Calculated properties

compound, space group, system, functional, remark, result
wurtzite GaN, -, "P-on-N substitution adjacent to a vacancy on the N sublattice (P(N)–V(N)), total magnetic moment 1 μB for q = 0 and 0 μB for q = -1", r²SCAN + one-dimensional multiphonon theory with HSE06 coupling, "depends on where the coupling is taken; such values missed their lab check badly, and real capture can be far faster", "direct non-radiative multiphonon capture cross-section for electrons at room temperature, defect initially in charge state 0 5.6e-18 cm²"
o-HfO2, Pca2_1, "N-on-O substitution (N(O)), O sublattice position coordinated by 4 Hf atoms, mean separation 2.18 Å, total spin magnetization 0 μB (charge state +5), 1 μB (charge state +4), metastable state of the +5 defect", DD-r²SCAN + one-dimensional multiphonon theory with HSE06 coupling, "it has rearranged away from the named sites; a lower electronic state was found; one charge is never the lowest (negative U); an unsure charge correction; a lower structure may be missing; the repulsion is overstated; such values missed their lab check badly, and real capture can be far faster", "direct multiphonon-emission cross section for valence-band hole capture at room temperature, q = +4 2.4e-23 cm²"
sinoite (Si2N2O), -, "Cr-on-Si substitution (Cr(Si)), total magnetic moment 2 μB for q = 0 and 3 μB for q = -1", HSE06 + one-dimensional multiphonon theory, "from an extrapolated curve; such values missed their lab check badly, and real capture can be far faster", "direct non-radiative multiphonon capture cross-section for electrons at room temperature, defect initially in charge state 0 1.9e-22 cm²; direct non-radiative multiphonon capture cross-section for electrons at 150 K, defect initially in charge state 0 5.4e-23 cm²; direct non-radiative multiphonon capture cross-section for electrons at 450 K, defect initially in charge state 0 1.1e-21 cm²; electron capture coefficient C_n at room temperature by direct multiphonon capture, initial charge state 0 3.3e-15 cm³/s; activation energy of the electron capture cross-section near 300 K, charge state 0 0.09 eV"
wurtzite ZnO, P6_3mc, "Au-on-Zn substitution (Au(Zn)), total magnetic moment 0 μB for q = +1 and 1 μB for q = 0", HSE06 + one-dimensional multiphonon theory, "a lower electronic state was found; one vibration describes it poorly; near or past the s-wave limit, so it only shows fast capture; such values missed their lab check badly, and real capture can be far faster", "direct multiphonon-emission cross section for valence-band hole capture at room temperature, q = 0 3.1e-14 cm²; direct multiphonon-emission cross section for valence-band hole capture at 150 K, q = 0 4.7e-14 cm²; direct multiphonon-emission cross section for valence-band hole capture at 450 K, q = 0 2.2e-14 cm²; hole capture coefficient C_p at room temperature by direct multiphonon capture, initial charge state 0 2.7e-07 cm³/s; apparent activation energy E_σ for hole capture at charge 0, from the cross-section near 300 K -0.02 eV"
rutile SnO2, -, "vacancy on the Sn sublattice (V(Sn)), total magnetic moment 1 μB for q = -3 and 0 μB for q = -4", DD-r²SCAN + one-dimensional multiphonon theory with HSE06 coupling, "an unsure charge correction; the carrier changes its orbital on the way; from an extrapolated curve; other routes probably dominate; such values missed their lab check badly, and real capture can be far faster", "direct multiphonon-emission cross section for valence-band hole capture at room temperature, q = -4 5.9e-22 cm²"
zincblende GaP, F-43m, "Os-on-Ga substitution (Os(Ga)), total magnetic moment 1 μB for q = 0 and 2 μB for q = -1", HSE06 + one-dimensional multiphonon theory, "the spin is unsure; from an extrapolated curve; other routes probably dominate; such values missed their lab check badly, and real capture can be far faster", "direct non-radiative multiphonon capture cross-section for electrons at room temperature, defect initially in charge state 0 3.8e-21 cm²; direct non-radiative multiphonon capture cross-section for electrons at 150 K, defect initially in charge state 0 5.2e-23 cm²; direct non-radiative multiphonon capture cross-section for electrons at 450 K, defect initially in charge state 0 7.1e-20 cm²; electron capture coefficient C_n at room temperature by direct multiphonon capture, initial charge state 0 7.1e-14 cm³/s; activation energy of the electron capture cross-section near 300 K, charge state 0 0.19 eV"
HfZrO4, Pc, "F-on-O substitution adjacent to a H interstitial defect (F(O)–H(i)), O site, 1 Hf + 2 Zr neighbours at a mean 2.11 Å, net moment 0 μB at charge 0 and 1 μB at charge -1", HSE06 + one-dimensional multiphonon theory, "one charge is never the lowest (negative U); from an extrapolated curve; such values missed their lab check badly, and real capture can be far faster", "direct non-radiative multiphonon capture cross-section for electrons at room temperature, defect initially in charge state 0 1.7e-15 cm²; direct non-radiative multiphonon capture cross-section for electrons at 150 K, defect initially in charge state 0 1.2e-15 cm²; direct non-radiative multiphonon capture cross-section for electrons at 450 K, defect initially in charge state 0 1.9e-15 cm²; electron capture coefficient C_n at room temperature by direct multiphonon capture, initial charge state 0 1.4e-08 cm³/s; activation energy of the electron capture cross-section near 300 K, charge state 0 0.01 eV"
diamond cubic Si, -, "substitutional Au atom adjacent to a substitutional Sn atom (Au(Si)–Sn(Si)), total magnetic moment 2 μB for q = +1 and 1 μB for q = 0", DD-r²SCAN + one-dimensional multiphonon theory with HSE06 coupling, "the spin is unsure; the carrier changes its orbital on the way; from an extrapolated curve; such values missed their lab check badly, and real capture can be far faster", "direct multiphonon-emission cross section for valence-band hole capture at room temperature, q = 0 4.1e-15 cm²"
3C-SiC, F-43m, "W-on-Si substitution (W(Si)), total magnetic moment 1 μB for q = +1 and 2 μB for q = 0", DD-r²SCAN + one-dimensional multiphonon theory with HSE06 coupling, "other routes probably dominate; such values missed their lab check badly, and real capture can be far faster", "direct non-radiative multiphonon capture cross-section for electrons at room temperature, defect initially in charge state +1 4.3e-20 cm²"
m-ZrO2, -, "C interstitial defect (C(i)), total magnetization (μB): 1 for q = +3, 0 for q = +2, metastable minimum for q = +2", HISS + one-dimensional multiphonon theory with HSE06 coupling, "one charge is never the lowest (negative U); other routes probably dominate; such values missed their lab check badly, and real capture can be far faster", "direct non-radiative multiphonon capture cross-section for electrons at room temperature, defect initially in charge state +3 3.8e-15 cm²"
zinc-blende InP, F-43m, "Cu on In's site, net spin 1 μB at charge -1 and 0 μB at charge -2", HISS + one-dimensional multiphonon theory with HSE06 coupling, "from an extrapolated curve; other routes probably dominate; such values missed their lab check badly, and real capture can be far faster", "direct multiphonon-emission cross section for valence-band hole capture at room temperature, q = -2 2e-21 cm²"
InGaZnO4, P2/m, "Li-on-Zn substitution adjacent to a F interstitial defect (Li(Zn)–F(i)), ordered cation arrangement, net magnetization 1 μB (q = -1), 0 μB (q = -2)", r²SCAN + one-dimensional multiphonon theory with HSE06 coupling, "the pair isn't bound at some charges; from an extrapolated curve; near or past the s-wave limit, so it only shows fast capture; depends on where the coupling is taken; such values missed their lab check badly, and real capture can be far faster", "direct multiphonon-emission cross section for valence-band hole capture at room temperature, q = -2 3.5e-12 cm²"
rocksalt MgO, -, "Rh-on-Mg substitution (Rh(Mg)), total magnetic moment 1 μB for q = 0 and 2 μB for q = -1", HSE06 + one-dimensional multiphonon theory, "the carrier changes its orbital on the way; depends on where the coupling is taken; such values missed their lab check badly, and real capture can be far faster", "direct non-radiative multiphonon capture cross-section for electrons at room temperature, defect initially in charge state 0 5.6e-19 cm²; direct non-radiative multiphonon capture cross-section for electrons at 150 K, defect initially in charge state 0 7.2e-19 cm²; direct non-radiative multiphonon capture cross-section for electrons at 450 K, defect initially in charge state 0 5.1e-19 cm²; electron capture coefficient C_n at room temperature by direct multiphonon capture, initial charge state 0 1.1e-11 cm³/s; activation energy of the electron capture cross-section near 300 K, charge state 0 -0.01 eV"
α-Al2O3, R-3c, "Bi on Al's site, net spin 1 μB at charge +1 and 0 μB at charge 0", HISS + one-dimensional multiphonon theory with HSE06 coupling, "such values missed their lab check badly, and real capture can be far faster", "direct multiphonon-emission cross section for valence-band hole capture at room temperature, q = 0 1.6e-22 cm²"
2H-AlN, -, "Ca-on-Al substitution adjacent to a vacancy on the N sublattice (Ca(Al)–V(N)), total magnetic moment 0 μB for q = 0 and 1 μB for q = -1", r²SCAN + one-dimensional multiphonon theory with HSE06 coupling, "the carrier changes its orbital on the way; from an extrapolated curve; such values missed their lab check badly, and real capture can be far faster", "direct non-radiative multiphonon capture cross-section for electrons at room temperature, defect initially in charge state 0 4.7e-16 cm²"
zincblende GaAs, F-43m, "Cu-on-Ga substitution (Cu(Ga)), total magnetic moment 2 μB for q = 0 and 1 μB for q = -1", r²SCAN + one-dimensional multiphonon theory with HSE06 coupling, "depends on the cell's size; from an extrapolated curve; such values missed their lab check badly, and real capture can be far faster", "direct multiphonon-emission cross section for valence-band hole capture at room temperature, q = -1 2.7e-14 cm²"